Within LDA, HfSSe (P3m1) (P3m1 order with 50% unlike pairs) (remark: doubtful: it includes the strain energy of another functional's geometry) is found to have an energy measured from that of the P3m1 ordering with an unlike-pair fraction of 38% of -2.730 meV per atom.
Within PBE, ordered Mg<sub>0.5</sub>Zn<sub>0.5</sub>O (P3m1) (ordered P3m1 structure with 12% unlike-atom pairs) is found to have an energy measured from that of the P3m1 ordering with an unlike-pair fraction of 38% of 3.441 meV per atom.